Computed values

When BiPt5Pd in #123 is calculated with r2SCAN, the unscreened plasma energy of free electrons is 5.69 eV, the least unscreened plasma energy over polarisations is 4.96 eV, the lowest plasmon is 23.31 eV, the plasmonic quality −ε1/ε2 at 633 nm is 0.62, the sunlight absorbed by an opaque piece is 27 % and the daylight through a 10 nm film is 20 %.
When Bi4Pt3RhSr2 in #115 is calculated with r²SCAN+rVV10, the unscreened plasma energy of free electrons is 3.93 eV, the least unscreened plasma energy over polarisations is 2.26 eV, the lowest plasmon is 12.06 eV, the plasmonic quality −ε1/ε2 at 633 nm is 0.14, the sunlight absorbed by an opaque piece is 44 % and the daylight through a 10 nm film is 39 %.
We ran r2SCAN on SnSc6As3P2 in #12 and found that its unscreened plasma energy of free electrons is 2.87 eV, its least unscreened plasma energy over polarisations is 2.26 eV, its lowest plasmon is 16.90 eV, its sunlight absorbed by an opaque piece is 56 %, its daylight through a 10 nm film is 31 % and its width of hyperbolic range is 0.00 eV.
When Zr10RhSb5 in I422 is calculated with r2SCAN, the unscreened plasma energy of free electrons is 2.13 eV, the least unscreened plasma energy over polarisations is 1.40 eV, the lowest plasmon is 17.20 eV, the plasmonic quality −ε1/ε2 at 633 nm is 0.18, the sunlight absorbed by an opaque piece is 44 % and the daylight through a 10 nm film is 35 %.
We ran r2SCAN on Ti3ZrC2Sb2 in #156 and found that its unscreened plasma energy of free electrons is 4.66 eV, its least unscreened plasma energy over polarisations is 3.46 eV, its lowest plasmon is 18.84 eV, its plasmonic quality −ε1/ε2 at 633 nm is 0.18, its sunlight absorbed by an opaque piece is 43 % and its daylight through a 10 nm film is 31 %.
When Rb in I41/amd is calculated with r2SCAN, the unscreened plasma energy of free electrons is 3.72 eV, the lowest plasmon is 3.24 eV, the width of clear window above plasmon is 13.78 eV, the plasmonic quality −ε1/ε2 at 633 nm is 5.6, the sunlight absorbed by an opaque piece is 16 % and the daylight through a 10 nm film is 95 %. Experiment gives Rb (Im-3m) a plasma energy of 3.65 eV (from optical plasma edge, core polarisation neglected).
We ran r2SCAN on CuRh2Sb in #139 and found that its unscreened plasma energy of free electrons is 5.98 eV, its least unscreened plasma energy over polarisations is 5.17 eV, its lowest plasmon is 18.24 eV, its plasmonic quality −ε1/ε2 at 633 nm is 0.09, its sunlight absorbed by an opaque piece is 42 % and its daylight through a 10 nm film is 28 %.
We ran r2SCAN on GaZn2NiLa in #123 and found that its unscreened plasma energy of free electrons is 2.74 eV, its least unscreened plasma energy over polarisations is 2.67 eV, its lowest plasmon is 13.20 eV, its sunlight absorbed by an opaque piece is 47 %, its daylight through a 10 nm film is 19 % and its width of hyperbolic range is 0.00 eV.
When Pd2Pt5Ag in Pbam is calculated with r2SCAN, the unscreened plasma energy of free electrons is 4.35 eV, the least unscreened plasma energy over polarisations is 4.15 eV, the plasmonic quality −ε1/ε2 at 633 nm is 0.97, the sunlight absorbed by an opaque piece is 23 %, the daylight through a 10 nm film is 19 % and the width of hyperbolic range is 0.00 eV.
We ran r2SCAN on Mg3ZnIn2 in P4/mmm and found that its unscreened plasma energy of free electrons is 9.13 eV, its least unscreened plasma energy over polarisations is 8.74 eV, its lowest plasmon is 11.55 eV, its plasmonic quality −ε1/ε2 at 633 nm is 0.89, its sunlight absorbed by an opaque piece is 16 % and its daylight through a 10 nm film is 13 %.
When AlPd2Hf2 in #127 is calculated with r2SCAN, the unscreened plasma energy of free electrons is 3.99 eV, the least unscreened plasma energy over polarisations is 2.66 eV, the lowest plasmon is 15.08 eV, the sunlight absorbed by an opaque piece is 41 %, the daylight through a 10 nm film is 23 % and the width of hyperbolic range is 0.00 eV.
When PdAgK2F6 in #225 is calculated with r2SCAN, the unscreened plasma energy of free electrons is 2.03 eV, the lowest plasmon is 1.33 eV, the width of clear window above plasmon is 0.00 eV, the sunlight absorbed by an opaque piece is 71 %, the daylight through a 10 nm film is 63 % and the mean interband ε2 from 800 to 2500 nm is 2.0.
When Zn3YCa2 in #123 is calculated with r2SCAN, the unscreened plasma energy of free electrons is 4.84 eV, the least unscreened plasma energy over polarisations is 4.29 eV, the lowest plasmon is 12.05 eV, the plasmonic quality −ε1/ε2 at 633 nm is 0.24, the sunlight absorbed by an opaque piece is 38 % and the daylight through a 10 nm film is 35 %.
When In2AgCa8 in #12 is calculated with r2SCAN, the unscreened plasma energy of free electrons is 1.97 eV, the least unscreened plasma energy over polarisations is 1.69 eV, the lowest plasmon is 10.25 eV, the plasmonic quality −ε1/ε2 at 633 nm is 0.61, the sunlight absorbed by an opaque piece is 40 % and the daylight through a 10 nm film is 39 %.
We ran r2SCAN on IrRu5 in #8 and found that its unscreened plasma energy of free electrons is 8.14 eV, its least unscreened plasma energy over polarisations is 7.60 eV, its lowest plasmon is 10.20 eV, its sunlight absorbed by an opaque piece is 28 %, its daylight through a 10 nm film is 6 % and its width of hyperbolic range is 0.00 eV.
We ran r2SCAN on Sn5InLa2 in #55 and found that its unscreened plasma energy of free electrons is 5.17 eV, its lowest plasmon is 13.16 eV, its plasmonic quality −ε1/ε2 at 633 nm is 0.78, its sunlight absorbed by an opaque piece is 25 %, its daylight through a 10 nm film is 20 % and its width of hyperbolic range is 0.00 eV.